DFT results

Crystal & Symmetry & Theory & Remark & γ$_{surf}$ [J m⁻²] \\
\hline
(110) ZnSnSbP surface & Cc, No. 9 & r²SCAN+rVV10 & may be polar & 0.76 \\